First-principles data

MoAl5 [No. 167] was studied in hybrid DFT (HSE06), where its enthalpy of formation equals -0.27 eV atom⁻¹.
ordered Hg0.5Zn0.5S0.5Se0.5 [No. 8] was studied in DFT (PBEsol), where its enthalpy of formation equals -0.45 eV atom⁻¹.
CaCdTi4O8 [No. 38] was studied in DFT (r2SCAN), where its enthalpy of formation equals -2.92 eV atom⁻¹.
Within DFT (r2SCAN), Ca3Ni8In [No. 160] is found to have an enthalpy of formation of -0.15 eV atom⁻¹.
Al7As3P4 [No. 160] was studied in SevenNet-l3i5 (machine-learned potential), where its enthalpy of formation equals -0.58 eV atom⁻¹.
Ag9Al5Ga [No. 146] was studied in BEEF-vdW (remark: doubtful: it includes the strain energy of another functional's geometry), where its enthalpy of formation equals 0.05 eV atom⁻¹.
Within revTPSS, YAlCO [P63mc] is found to have an enthalpy of formation of -1.74 eV atom⁻¹.
Within DFT (PBEsol), double perovskite LiLa2RuO6 is found to have an enthalpy of formation of -2.56 eV atom⁻¹.
Within r2SCAN+D3(BJ), tricarbon dioxide (C3O2) [No. 64] is found to have an enthalpy of formation of -0.30 eV atom⁻¹.
Within optPBE-vdW, Ti2AuNiCu2In2 [No. 115] is found to have an enthalpy of formation of -0.22 eV atom⁻¹.
Within MACE-MPA-0 (machine-learned potential), ordered Hf0.5Ti0.5NbSi2 [No. 47] is found to have an enthalpy of formation of -0.42 eV atom⁻¹.
Fe6Co2PdNi [No. 99] was studied in hybrid DFT (HSE06), where its enthalpy of formation equals -0.28 eV atom⁻¹.
Within MACE-MPA-0 (machine-learned potential), cristobalite-type germanium(IV) oxide [No. 92] is found to have an enthalpy of formation of -1.79 eV atom⁻¹. Experiment gives GeO2 (amorphous) a formation enthalpy of -128.3 kcal/mol (298 K, glass).
Within r2SCAN+D3(BJ), C16H48Ge4Al2P2 [No. 2] is found to have an enthalpy of formation of -0.20 eV atom⁻¹.
Within DFT (PBEsol), FeCo4Si [No. 12] is found to have an enthalpy of formation of -0.20 eV atom⁻¹.
Within vdW-DF-cx, Ru3Pt2PdNi6 [Pmm2] (remark: doubtful: it includes the strain energy of another functional's geometry) is found to have an enthalpy of formation of 0.14 eV atom⁻¹.
Hf4FeZn3 [No. 123] (spins ferromagnetic) was studied in DFT (LDA) (remark: doubtful: it includes the strain energy of another functional's geometry), where its enthalpy of formation equals -0.26 eV atom⁻¹.
Within SevenNet-0 (machine-learned potential), ErAlB2O6 [R-3] is found to have an enthalpy of formation of -2.97 eV atom⁻¹.
Within DFT (r2SCAN), MgMn2NP [No. 63] is found to have an enthalpy of formation of -0.46 eV atom⁻¹.
Within MACE-MPA-0 (machine-learned potential), CdSn3Se4 [No. 166] (R3m order with 25% unlike pairs) is found to have an enthalpy of formation of -0.45 eV atom⁻¹.
Within DFT (r2SCAN), Ti4AlGeC2 [P-6m2] is found to have an enthalpy of formation of -0.88 eV atom⁻¹.
InCdGaF6 [No. 149] was studied in PET-MAD-S 1.6 (machine-learned potential), where its enthalpy of formation equals -2.52 eV atom⁻¹.
FeRhAg [No. 129] was studied in MACE-MPA-0 (machine-learned potential) (remark: not the ground state), where its enthalpy of formation equals 0.14 eV atom⁻¹.
Within rVV10, RhCuF6 [No. 8] (remark: doubtful) is found to have an enthalpy of formation of -1.56 eV atom⁻¹.